Calculated properties

Ru2NiAl3 intermetallic (Cmmm) | HSE06 | energy of formation: -0.9 eV/atom
MgAl2Se4 (magnesium aluminum selenide) (Fd-3m) | r²SCAN | energy of formation: -1.1 eV/atom
Ti2CoAl3 intermetallic (R-3m) | SevenNet-0 (machine-learned potential) | energy of formation: -0.5 eV/atom
Ta4Al2CN (P-3m1) | GGA-PBEsol | energy of formation: -0.7 eV/atom
PbCdSn2Se4 (lead cadmium tin selenide) (C2/m) | PET-MAD-S 1.6 (machine-learned potential) | energy of formation: -0.5 eV/atom
Sn3S2Se4 (Cm) | r²SCAN (remark: doubtful: it includes the strain energy of another functional's geometry) | energy of formation: -0.5 eV/atom
Sn3As4 (tin arsenide) (P-43m) | GGA-PBEsol | energy of formation: 0.0 eV/atom
TiGa intermetallic (Pnma) | r²SCAN | energy of formation: -0.5 eV/atom
Sr2PbSnO (strontium lead tin oxide) (P4/mmm) | MACE-MPA-0 (machine-learned potential) | energy of formation: -1.2 eV/atom
Ag2MnPbTe4 (silver manganese lead telluride) (I-42m) | GGA-PBEsol | energy of formation: 0.0 eV/atom
Ge7C (Amm2) | GGA-PBEsol | energy of formation: 0.3 eV/atom
Nb2Ru2CN3 (P2/m) | r²SCAN | energy of formation: -0.3 eV/atom
BAl4Sb5 (Cm) | r2SCAN+rVV10+SOC | energy of formation: 0.0 eV/atom
MgFe2SiP (I4mm) | r2SCAN+rVV10 | energy of formation: -0.3 eV/atom
Ba2La2Te3S (Cm) | GGA-PBEsol | energy of formation: -1.8 eV/atom
Hf2VNbN4 (hafnium vanadium niobium nitride) (P3m1) | HSE06 (remark: doubtful: it includes the strain energy of another functional's geometry) | energy of formation: -1.4 eV/atom